DFT results

| compound | system | theory | remark | root-mean-square width of the entire electron spin resonance spectrum arising from indium, gallium and hydrogen hyperfine interactions [mT] | standard deviation of the full EPR spectrum due to In, Ga and H hyperfine splittings excluding the largest-contributing nucleus [mT] | spin participation ratio (as a fraction of a cell of about 170 atoms) |
|---|---|---|---|---|---|---|
| amorphous InGaZnO4 | O vacancy (charge +1; the missing O was bonded to 1 Ga and 2 Zn; nearest metals Zn at 1.8 Å, Zn at 2.6 Å, Ga at 3.5 Å, Zn at 3.6 Å and Zn at 3.6 Å) | LAK on r2SCAN geometries | not checked against measurements; a learned potential made the glass; it may ionize in a larger cell; this form is never the stable one in HSE06 | 6.2 | 5.1 | 0.031 |